Calculated properties

## initially bare Si(100), with buckled dimers (p(2×2)), after adding 13.5 F per nm², one impact of a neutral 15 eV Ar atom, incident along the normal, on a line that passes 0.72 Å from F 1.0 Å above the top and 1.81 Å from Si 0.2 Å below the top, slab at 0 K
r2SCAN molecular dynamics results
remark: one trajectory, not a mean
final Ek(remaining atoms) at t = 320 fs: 4.47 eV
ΔE_pot at end of run (320 fs): 6.25 eV
heat carried away to the surrounding material via damping during the entire 320 fs simulation: 3.52 eV